Simulation summary

compound, symmetry, case, functional, remark, result
zinc blende GaSb, -, "Cu-on-Ga substitution (CuGa), charge -2, atom: Sb with 1 Cu at 2.52 Å and 3 Ga at 2.63 Å, 2.5 Å from the defect", PBEsol ΔSCF on r2SCAN geometries, "such values missed their lab check, which had only other elements; one k-point can split like atoms by about 0.3 eV; less sure, as charge may have moved towards the hole", Sb 3d binding energy shift with respect to the pristine bulk -0.68 eV
rutile GeO2, P42/mnm, "As on Ge's site next to Sb on Ge's site, charge 0, atom: Sb with 6 O at 1.91 to 1.97 Å, part of the defect", PBEsol ΔSCF on r2SCAN geometries, "such values missed their lab check, which had only other elements", Sb 3d binding energy minus that of antimony substituting for germanium in charge state +1 -0.69 eV